Computed values

Formula & Space group & System & Functional & Remark & Result \\
\hline
WMo2S3Se3 & Cm & sheet, 1 layer & PBE+D3(BJ) & - & hole conductivity effective mass (directional harmonic mean) 0.582 m_e \\
rhombohedral tungsten disulfide & - & two-dimensional crystal, 2 layers thick & PBE+D3(BJ) & - & hole conductivity effective mass (directional harmonic mean) 0.884 m_e \\
ZrHfLaNaO$_{6}$ & No. 8 & - & DFT (PBEsol) & doubtful & hole conductivity effective mass (directional harmonic mean) 1.889 m_e \\
ZrHf$_{3}$Sr$_{2}$Ba$_{2}$O$_{12}$ & No. 2 & - & DFT (PBE) & doubtful & hole conductivity effective mass (directional harmonic mean) 2.043 m_e \\
cadmium chloride & No. 166 & two-dimensional crystal, 3 layers thick & DFT-LDA & doubtful & hole conductivity effective mass (directional harmonic mean) 1.041 m_e \\
Sb2S3 & R-3m & sheet, 3 layers & rev-vdW-DF2 & - & hole conductivity effective mass (directional harmonic mean) 2.932 m_e \\
SnGeS$_{2}$Se$_{2}$ & No. 11 & - & DFT-LDA & doubtful: the gap is so narrow that the bands may be inverted & hole conductivity effective mass (directional harmonic mean) 0.523 m_e \\
Be$_{6}$Te$_{5}$S & No. 8 & - & DFT (PBEsol) & - & hole conductivity effective mass (directional harmonic mean) 0.307 m_e; VRH shear modulus G 43.68 GPa; Hill-averaged Young's modulus 107.0 GPa; largest normal-mode wavenumber at the simulation cell's Brillouin-zone center 532.4 cm^-1; enthalpy of mixing ΔH$_{mix}$ from the F$\bar{4}$3m end members BeS and BeTe 37.04 meV/atom; Poisson's ratio (Hill) 0.224 \\
SnNiBr$_{6}$ & No. 146 & - & DFT (PBEsol) & doubtful & hole conductivity effective mass (directional harmonic mean) 2.583 m_e \\
InSbY3Al3N8 & Pm & - & DFT (PBE) & doubtful & hole conductivity effective mass (directional harmonic mean) 1.546 m_e \\
SnRbCsCl$_{6}$ & No. 216 & - & DFT (PBEsol) & doubtful & hole conductivity effective mass (directional harmonic mean) 1.573 m_e \\
AlGa3TeSeS2 & P1 & - & DFT-LDA & - & hole conductivity effective mass (directional harmonic mean) 0.607 m_e; enthalpy of mixing ΔH$_{mix}$ from the Pm end members Al$_{4}$TeSeS$_{2}$ and Ga$_{4}$TeSeS$_{2}$ -13.06 meV/atom \\
Hf2SnS3Se3 & Cm & sheet, 2 layers & LAK & - & hole conductivity effective mass (directional harmonic mean) 0.273 m_e \\
MoSeTe & No. 186 & two-dimensional crystal, 2 layers thick & r2SCAN meta-GGA & doubtful & hole conductivity effective mass (directional harmonic mean) 1.984 m_e \\
ZnMgHF$_{3}$ & No. 63 & - & DFT (PBEsol) & doubtful & hole conductivity effective mass (directional harmonic mean) 2.425 m_e \\
AgBiMo2O8 & I-4 & - & r2SCAN meta-GGA & doubtful & hole conductivity effective mass (directional harmonic mean) 4.934 m_e \\
ordered Hf$_{0.5}$Zr$_{0.5}$S$_{2}$ & No. 11 & two-dimensional crystal, 2 layers thick & r²SCAN+rVV10 & - & hole conductivity effective mass (directional harmonic mean) 0.277 m_e \\
ordered GaTe$_{0.25}$Se$_{0.75}$ & No. 8 & - & PBE+D3(BJ) & - & hole conductivity effective mass (directional harmonic mean) 0.181 m_e \\
Bi3SbS6 & Cm & - & GLLB-SC & - & hole conductivity effective mass (directional harmonic mean) 0.873 m_e \\
PtSn$_{2}$S$_{3}$Se$_{3}$ & No. 8 & two-dimensional crystal, 1-layer & r2SCAN meta-GGA & - & hole conductivity effective mass (directional harmonic mean) 0.406 m_e \\
InGaAl4P6 & Cm & - & PBE+D3 & - & hole conductivity effective mass (directional harmonic mean) 0.309 m_e \\
BaCaSn$_{2}$O$_{6}$ & Fm$\bar{3}$m & - & DFT (PBE) & doubtful & hole conductivity effective mass (directional harmonic mean) 1.036 m_e \\
SnPbCl$_{4}$ & No. 31 & - & r²SCAN+rVV10 & doubtful & hole conductivity effective mass (directional harmonic mean) 2.399 m_e \\
LaScNb2O8 & Cm & - & r2SCAN meta-GGA & - & hole conductivity effective mass (directional harmonic mean) 3.464 m_e \\